Calculations on the reaction SiH3CH3* → CH3* + SiH3* on Si-terminated PtSi(011) (axes b < a < c) precovered with 6.3 Cl per nm² (periodic surface cell of 1.58 square nanometres) with r²SCAN+rVV10//rev-vdW-DF2 (remark: the same calculation in rev-vdW-DF2 missed its lab check on clean surfaces' barriers; only an estimate, as no saddle converged) yield a TS energy vs. gas-phase reactant of 1.93 eV.
With rev-vdW-DF2, we obtain for (CH3)2NNH2* dissociation to CH3N(CH2)NH2* + H* on Cl/Mo(110) with 8.0 Cl atoms/nm² (periodic surface cell of 1.12 square nanometres) (remark: this method missed its lab check on clean surfaces' barriers; the barrier may be too high, as the path starts above the reactants' lowest state) a TS energy vs. gas-phase reactant of 0.56 eV and a transition-state destabilisation relative to the clean surface, both energies referenced to the gas (positive = less stable) of 1.85 eV.